crystal, symmetry, system, theory, QS(Ir) [mm/s], EFG tensor eigenvalue Vzz for Ir [×10²¹ V/m²], (Vxx − Vyy)/Vzz at the Ir site
intermetallic Rh6IrCu, C2/m, 193Ir Mössbauer effect, r2SCAN, 0.41, 2.30, 0.97